Simulation summary

Ni2Si (Pnma), Ru on Si's site by optB86b-vdW on r2SCAN geometries → magnetic moment of Ru 0 μB
amorphous In-Ga-Zn-O (In:Ga:Zn = 10:1:1), In atom (bonded to 5 O; 3.75 Å from the defect) at interstitial H (charge -1; as a hydroxyl; nearest metals In at 2.7 Å, In at 2.8 Å, Zn at 2.9 Å, In at 3.2 Å and In at 3.3 Å) by r2SCAN (remark: not checked against measurements; a learned potential made the glass; it may ionize in a larger cell; metals trap two of the electrons, and in HSE06 such forms are almost never as stable as charge +1; without the cell's charged background, about 0.2 eV higher per unit of positive charge; with the core hole its sign may differ) → initial-state In 1s binding-energy shift (relative to its element's mean in the defect-free film) 0.39 eV, initial-state In 1s binding-energy shift (relative to the same atom without the defect) 0.05 eV